Computed values

Au$_{2}$Be$_{2}$Sr [I4/mmm, tetragonal] by r2SCAN -> net magnetic moment μ 0.00 μB/atom
Si$_{3}$Tc$_{5}$ [I4/mcm, tetragonal] by r2SCAN -> net magnetic moment μ 0.00 μB/atom
BaHRh [P4/mmm, tetragonal] by r2SCAN+rVV10 -> net magnetic moment μ 0.00 μB/atom
NpS$_{3}$ (neptunium trisulfide) [P2$_{1}$/m, monoclinic] by r2SCAN (remark: the magnetic order is undecided) -> net magnetic moment μ 0.75 μB/atom
Cu$_{4}$KP$_{2}$ [Cmmm, orthorhombic] by r2SCAN+rVV10 -> net magnetic moment μ 0.00 μB/atom
Cs$_{2}$GeSe$_{2}$Te [C2/m, monoclinic] by r2SCAN -> net magnetic moment μ 0.00 μB/atom
NaPZn [Pnma, orthorhombic] by HSE06 -> net magnetic moment μ 0.00 μB/atom
BaF$_{6}$LuNa [P1, triclinic] by r2SCAN -> net magnetic moment μ 0.00 μB/atom
AlB$_{4}$Re$_{3}$W [Imm2, orthorhombic] by r2SCAN -> net magnetic moment μ 0.00 μB/atom
LiNb$_{2}$Se$_{4}$ [Pmma, orthorhombic] by r2SCAN+D4 -> net magnetic moment μ 0.00 μB/atom
C$_{2}$Sc$_{2}$Zr [R$\bar{3}$m, rhombohedral] by r2SCAN -> net magnetic moment μ 0.00 μB/atom
Ag$_{2}$As$_{2}$Ba [I4/mmm, tetragonal] by r2SCAN+rVV10 -> net magnetic moment μ 0.00 μB/atom
rhombohedral antimony telluride by rev-vdW-DF2 -> net magnetic moment μ 0.00 μB/atom
LiCuF2 [R-3m] by r2SCAN+rVV10 -> net magnetic moment μ 0.00 μB/atom
Rb3AuPb4 [Imm2] by r2SCAN+rVV10 -> net magnetic moment μ 0.00 μB/atom
BaGa2SiS6 [P1] by r2SCAN+rVV10 -> net magnetic moment μ 0.00 μB/atom
MgIn$_{2}$Te$_{4}$ (magnesium indium telluride) [I$\bar{4}$, tetragonal] by r2SCAN+rVV10 -> net magnetic moment μ 0.00 μB/atom
Li$_{2}$OsP$_{2}$ [P4/mbm, tetragonal] by PBEsol -> net magnetic moment μ 0.00 μB/atom
ordered Na$_{0.5}$Li$_{1.5}$Sn [P6$_{3}$/mmc, hexagonal] by r2SCAN -> net magnetic moment μ 0.00 μB/atom
Sn(NH3)2Br2 [C2/m] by r2SCAN+rVV10 -> net magnetic moment μ 0.00 μB/atom
ordered Ba$_{0.5}$Sr$_{1.5}$Pt [P$\bar{3}$m1, trigonal] by r2SCAN -> net magnetic moment μ 0.00 μB/atom
Ba3Ca2Ge3 [I-42m] by r2SCAN -> net magnetic moment μ 0.00 μB/atom
CaSiAsBr₃ [P3m1] by r2SCAN+D3 -> net magnetic moment μ 0.00 μB/atom
Ca3Zn2Ga2 [Immm] by r2SCAN+rVV10 -> net magnetic moment μ 0.00 μB/atom